First-principles data

gaseous PCl5 (name: phosphorus pentachloride) was studied in B2GP-PLYP-D3(BJ)//ωB97X-D3(BJ), where its VIE equals 10.73 eV.